Calculated properties

| formula | space group | case | experimental value | method | remark | result |
|---|---|---|---|---|---|---|
| Ga₂Tl₃Na₃N₆ | P-6 | - | - | WC | - | DOS within ~0.4 eV of EF 0.557 states/eV per atom |
| Pt₃O₈ | R-3 | - | - | revTPSS | - | DOS within ~0.4 eV of EF 0.627 states/eV per atom |
| AuCuAg₁₂ | Cmmm | - | - | GGA-PBEsol | - | DOS within ~0.4 eV of EF 0.264 states/eV per atom |
| NbV2W9 | Immm | - | - | HSE12s | - | DOS within ~0.4 eV of EF 0.357 states/eV per atom |
| Ga₂Au | Pbca | on the lattice of AuSn2 | - | BEEF-vdW | - | DOS within ~0.4 eV of EF 0.489 states/eV per atom |
| TiRuSi | Pnma | -1% uniaxial strain along [010] | - | HSE12s | doubtful: the average over energy may be far from the value at the Fermi level itself, and can even change the other way | DOS within ~0.4 eV of EF 0.181 states/eV per atom |
| CuMnLaP₂ | F222 | - | - | r²SCAN | - | DOS within ~0.4 eV of EF 0.457 states/eV per atom; electron spin polarization in an energy window around EF -0.26 %; maximum local spin moment 3.006 μB |
| W₄HfSe₁₀ | P-3m1 | - | - | GFN1-xTB (tight binding) | - | DOS within ~0.4 eV of EF 0.517 states/eV per atom |
| Al₄Ir₆Rh₃Ag₃ | Cm | at 6 GPa | - | r²SCAN+SOC | - | DOS within ~0.4 eV of EF 0.767 states/eV per atom |
| CuAu-I-type MnRh | - | - | ordered moment 2.3 μB (tetragonal CuAu (L1_0) type, for Mn, 77 K, neutron diffraction) | GGA-PBEsol | - | DOS within ~0.4 eV of EF 1.158 states/eV per atom; arithmetic mean of the Voigt and Reuss shear moduli 136.9 GPa; E_Hill 332.7 GPa; maximum local spin moment 2.499 μB; Poisson's ratio from the Hill-averaged bulk and shear moduli 0.216; polycrystalline longitudinal elastic wave velocity vl 6.021 km/s |
| antimony arsenide (SbAs) | C2/c | - | - | LDA | doubtful: the cells may differ in a second way, such as a distortion that only some of them made, so their differences needn't come from the stated change | DOS within ~0.4 eV of EF 0.183 states/eV per atom |
| Re₃TaS₅Te₃ | P3m1 | - | - | rev-vdW-DF2 | - | DOS within ~0.4 eV of EF 0.677 states/eV per atom |